Computed values

## bare (-111) surface of monoclinic HfO2, O atom (in C11H10Co2O5; bonded to C; one of 3 alike) of the adsorbed product of the step CCTBA → CO* + C11H10Co2O5* (CCTBA dissociates at its Co-C bond), adsorbed at a surface density of 0.76 × 10¹⁴ per cm²
HSE06 ΔSCF on r2SCAN+rVV10 geometries results
remark: its lab check passed, but had no case like this; the product may have lower forms; less sure, as electrons probably drifted into a level that the hole pulls down
O 1s BE (vs. E_vac of the adsorbate-free surface, one-point calibration to experiment): 538.88 eV
EB(O 1s) − EB(substrate O 1s): 3.39 eV

## hexagonal La2O3(0001) hydroxylated to 10.0 OH groups/nm², O atom (in CHO2; bonded to C; accepting an H bond from O) of reacted HCOOH (split into CHO2 (on La) and H (on O)), adsorbed at a surface density of 0.83 × 10¹⁴ per cm²
PBEsol ΔSCF on r2SCAN+rVV10 geometries results
remark: its lab check passed, but had no case like this; one of several forms of this termination; the surface is metastable, as it has a lower form; other products may be lower; a little less sure, as it converged slowly
O 1s BE (vs. E_vac of the adsorbate-free surface, one-point calibration to experiment): 535.26 eV

## silanol-terminated SiO2 (α-cristobalite, (101) face) with 4.9 single ≡Si–OH sites per nm², O atom (in C4H10BO2; bonded to B and C; one of 2 alike) of the adsorbed product of the step O-H* + B(OEt)3 → O-B(OEt)2* + EtOH, adsorbed at a surface density of 0.61 × 10¹⁴ per cm²
PBEsol ΔSCF on r2SCAN+rVV10 geometries results
remark: its lab check passed, but had no case like this; the product may have lower forms
O 1s BE (vs. E_vac of the adsorbate-free surface, one-point calibration to experiment): 538.11 eV
EB(O 1s) − EB(substrate O 1s): 0.16 eV

## bare monoclinic ZrO2(001), surface O atom (bonded to 2 Zr, and to Si of the adsorbate; 0.1 Å above the adsorbate-free surface's top heavy atom) beside reacted SiMe3Cl (split into C3H9Si (on O) and Cl (on Zr)), coverage 0.93 per nm²
HSE06 ΔSCF on r2SCAN+rVV10 geometries results
remark: its lab check passed, but had no case like this; the surface is metastable, as it has a lower form; other products may be lower
O 1s BE (vs. E_vac of the adsorbate-free surface, one-point calibration to experiment): 536.43 eV
EB(O 1s) − EB(substrate O 1s): 0.75 eV